{"formula": "Co(CH2CHCH)(CO)3* on Si-terminated CoSi2(111)", "xc": "rev-vdW-DF2", "shortest Co–Si bond length between adsorbate and surface [Å]": 2.38, "shortest adsorbate-surface Co-Co bond length [Å]": 2.67, "shortest C–Si bond length between adsorbate and surface [Å]": 1.91, "shortest C–Co bond length between adsorbate and surface [Å]": 1.84, "shortest O–Si bond length between adsorbate and surface [Å]": 1.86, "longest cobalt-carbon bond length in the adsorbate [Å]": 2.22}